First-principles data

r2SCAN predicts that monoclinic cobalt monogermanide has a formation energy of -0.05 eV per atom.